Q: What does PBEsol give for the Cu<sub>Zn</sub> defect in Zn<sub>2</sub>Ti<sub>3</sub>O (P4<sub>1</sub>32, cubic) (site fraction 1/8)?
A: The density of electronic states g(E) within roughly 0.4 eV on either side of the Fermi level is 0.831 states/eV per atom.